Calculated properties

We ran r²SCAN on a (010)-oriented film of Ta2O5 (roughly 13 Å in thickness, outermost O sites occupied by Se) and found that its work function is 4.40 eV.